{"formula": "Lu2MnSe4", "sg": "Fd-3m", "xc": "PBEsol+DMFT", "maximum PM-phase persistent d-shell moment [Bohr magnetons]": 4.789, "largest unscreened (instantaneous) d-shell local moment [Bohr magnetons]": 4.811}
{"formula": "Ti5NbSb2", "sg": "P-4m2", "xc": "PBEsol", "V/N [Å3/atom]": 17.2}
{"formula": "NaAg2TlSe2", "sg": "P-3m1", "case": "(11-20) facet, film thickness 6.7 Å", "xc": "r2SCAN", "surface energy per unit area [J m-2]": 0.45}
{"formula": "HfFe5", "sg": "F-43m", "case": "nickel on the iron site (16-fold site), on 1 of 20 sublattice sites", "xc": "PBEsol", "substitution energy [eV]": 0.08}
{"formula": "Ni6Zn2Ge", "sg": "P-62m", "xc": "PET-OMat-S (machine-learned potential)", "ΔEf [eV per atom]": -0.15}
{"formula": "Cu3AsS4", "sg": "P-43m", "case": "neutral arsenic-on-sulfur antisite, 32-atom supercell", "xc": "BEEF-vdW", "density of states N(E) averaged over approximately EF ± 0.4 eV [states/eV per atom]": 0.417}
{"formula": "Cu2Al2SeTe3", "sg": "C2", "xc": "LAK", "remark": "doubtful: it includes the strain energy of another functional's geometry", "ΔEf [eV per atom]": -0.48}
{"formula": "RbCdInCl6", "sg": "P312", "case": "(11-20) facet, film thickness 13.3 Å", "xc": "HISS", "remark": "doubtful: it includes the strain energy of another functional's geometry", "surface energy per unit area [J m-2]": 0.16}
{"formula": "CrPt6Au", "sg": "P4/mmm", "case": "neutral chromium-on-platinum antisite (next to 4 Cr and 8 Pt), 32-atom supercell", "xc": "r2SCAN", "remark": "doubtful", "net μ_spin per cell [Bohr magnetons]": 13.32}
{"formula": "Sc4Pd2NiZn", "sg": "R-3m", "case": "(11-20) facet, film thickness 4.6 Å", "xc": "optPBE-vdW", "density of states N(E) averaged over approximately EF ± 0.2 eV [states/eV per atom]": 1.049}
{"formula": "ordered Mg0.5Cd0.5Te", "sg": "Pmc2_1", "case": "zinc on the magnesium site, on 1 of 8 sublattice sites", "xc": "r2SCAN", "cell length a [angstrom]": 4.590, "unit-cell parameter b [angstrom]": 7.931, "lattice parameter c [angstrom]": 7.509, "average bond length at the dopant site (4 nearest neighbors) [angstrom]": 2.673, "change in average atomic volume [%]": -1.020}
{"formula": "NbAu2", "sg": "P6/mmm", "case": "vanadium on the niobium site, on 1 of 9 sublattice sites", "xc": "r2SCAN", "density of states N(E) averaged over approximately EF ± 0.4 eV [states/eV per atom]": 0.401, "spin polarisation in the vicinity of the Fermi level [%]": 16.40, "max. atomic spin moment ms [Bohr magnetons]": 2.288}
{"formula": "CuIn3P2S2", "sg": "P-4m2", "case": "Cl substituting for S, 1 in 8", "xc": "HSE06", "calculated widest gap in the density of states around EF [eV]": 0.999, "calculated energy of the lowest unoccupied state relative to the highest occupied state [eV]": 0.000}
{"formula": "Sc6PdSi2", "sg": "P31m", "case": "bismuth on the silicon site, on 1 of 6 sublattice sites", "xc": "r2SCAN+SOC", "remark": "doubtful: it includes the strain energy of another functional's geometry", "substitution energy [eV]": -0.03}
{"formula": "CaCu2O3", "sg": "Pmmn", "case": "hydrogen on the oxygen site (4-fold site), with 8.33% hydrogen", "xc": "r2SCAN", "cell length a [angstrom]": 4.174, "unit-cell parameter b [angstrom]": 9.862, "lattice parameter c [angstrom]": 3.528, "average bond length at the dopant site (2 nearest neighbors) [angstrom]": 1.616, "change in average atomic volume [%]": -0.721}
{"formula": "Lu2ScAlO6", "sg": "R3", "case": "neutral missing lutetium atom (site 1 of 2), 40-atom cell, chemical potentials of the pure elements", "xc": "HSE06", "remark": "doubtful: it includes the strain energy of another functional's geometry", "defect formation energy [eV]": 15.50}
{"formula": "CdZn7S6Se2", "sg": "P3m1", "case": "neutral Zn vacancy (site 4 of 7), 48-atom cell", "xc": "r2SCAN+rVV10", "remark": "doubtful: the moment doesn't fit the electron count, so bands are partly filled on this k-mesh", "net μ_spin per cell [Bohr magnetons]": 0.750, "max. atomic spin moment ms [Bohr magnetons]": 0.099}
{"formula": "AgCuNiSn", "sg": "Ama2", "xc": "SevenNet-l3i5 (machine-learned potential)", "bulk elastic modulus [GPa]": 105}
{"formula": "AuAg5", "sg": "P-62m", "case": "Zn substituting for Ag (next to 9 Ag and 3 Au), 1 in 30", "xc": "r2SCAN+SOC", "remark": "doubtful: it includes the strain energy of another functional's geometry", "substitution energy [eV]": 0.00}
{"formula": "CrPd5P", "sg": "P4/mmm", "case": "neutral missing palladium atom (12-fold site), 28-atom supercell", "xc": "LDA", "density of states N(E) averaged over approximately EF ± 0.4 eV [states/eV per atom]": 0.717, "spin polarisation in the vicinity of the Fermi level [%]": 66.54, "net μ_spin per cell [Bohr magnetons]": 13.69, "max. atomic spin moment ms [Bohr magnetons]": 3.324}
{"formula": "Cd3Hg2Zn3S8", "sg": "P3m1", "case": "neutral missing sulfur atom (site 3 of 8), 48-atom cell, chemical potentials of the pure elements", "xc": "r2SCAN", "defect formation energy [eV]": 1.58}
{"formula": "BaMg5Al2", "sg": "Immm", "xc": "PET-MAD-S 1.6 (machine-learned potential)", "modulus of rigidity (Hill average) [GPa]": 22.68, "isotropic Young's modulus in the Voigt–Reuss–Hill (VRH) scheme [GPa]": 55.89, "isotropic Poisson ratio (VRH)": 0.232}
{"formula": "In5AlAs3Sb3", "sg": "P3m1", "case": "neutral indium-on-antimony antisite (site 2 of 3), 36-atom supercell", "xc": "vdW-DF2", "remark": "doubtful", "net μ_spin per cell [Bohr magnetons]": 0.432, "max. atomic spin moment ms [Bohr magnetons]": 0.055}
{"formula": "NbSnS2Se2", "sg": "P-1", "xc": "TM", "density of states N(E) averaged over approximately EF ± 0.4 eV [states/eV per atom]": 0.384}
{"formula": "Ta4VN5", "sg": "P-6m2", "case": "nickel on the vanadium site, on 1 of 4 sublattice sites", "xc": "PBEsol+DMFT", "maximum PM-phase persistent d-shell moment [Bohr magnetons]": 0.501, "largest unscreened (instantaneous) d-shell local moment [Bohr magnetons]": 1.752}
{"formula": "Hf2Ta3Mo3C8", "sg": "P1", "case": "neutral missing molybdenum atom (site 2 of 3), 32-atom supercell", "xc": "r2SCAN", "average outward displacement of the defect's nearest neighbors [angstrom]": 0.021, "maximum host-atom displacement [angstrom]": 0.459}
{"formula": "W3MoC4", "sg": "P-6m2", "case": "(11-20) surface, 5.8 Å film", "xc": "r2SCAN", "surface energy per unit area [J m-2]": 3.90}
{"formula": "MgTiIrAl", "sg": "F-43m", "case": "(110) facet, film thickness 17.5 Å", "xc": "PBEsol", "surface energy per unit area [J m-2]": 1.93}
{"formula": "AlB2-type BaGa2", "sg": "P6/mmm", "xc": "HISS+SOC", "density of states N(E) averaged over approximately EF ± 0.4 eV [states/eV per atom]": 0.407}
{"formula": "LaRuSn", "sg": "C2/m", "case": "neutral Ru interstitial, 36-atom cell", "xc": "PBEsol", "density of states N(E) averaged over approximately EF ± 0.4 eV [states/eV per atom]": 0.585}
{"formula": "ordered Ta0.625Nb0.375C", "sg": "P4/mmm", "case": "lead on the tantalum site (site 2 of 2), on 1 of 10 sublattice sites", "xc": "r2SCAN", "density of states N(E) averaged over approximately EF ± 0.4 eV [states/eV per atom]": 0.321}
{"formula": "TiNb2Mo3", "sg": "P4/mmm", "case": "(110) facet, film thickness 6.7 Å", "xc": "r2SCAN", "surface energy per unit area [J m-2]": 2.60}